Computed values

Compound; System; Theory; Remark; in-plane stress along the 5.26 Å cell edge in the bulk crystal at the same strain (tensile positive) [GPa]; σ22 for bulk material strained to match the film (axis 2 in-plane and perpendicular to the 5.26 Å cell edge, tension positive) [GPa]; Absolute in-plane shear stress of the equally strained bulk along the 5.26 Å lattice vector [GPa]; Surface stress component parallel to the 5.26 Å lattice vector (positive = tensile) [N/m]; Diagonal component of the surface stress tensor perpendicular to the 5.26 Å lattice vector (tension taken as positive) [N/m]; Absolute in-plane shear surface stress parallel to the 5.26 Å cell edge [N/m]
a free-standing (001) film of 6 cation layers cut from monoclinic (P21/c) Hf0.5Zr0.5O2; Hf and Zr in alternate planes, at +3% biaxial strain, bare; r2SCAN+rVV10; not checked against measurements; 11.08; 13.04; 0.00; -0.64; -0.74; 4.63